First-principles data

When a sheet of SbBr3 (space group R-3) (3 layers) is calculated with r2SCAN+D4, the electron affinity is 3.91 eV.

When an O-for-N substitution (O_N) (site 1 of 8) in ordered Ge0.5Si2.5N4 (space group #6) (O doping level: 12.5%) is calculated with PBE0@PBE (remark: doubtful), the computed widest gap near the Fermi level is 2.064 eV.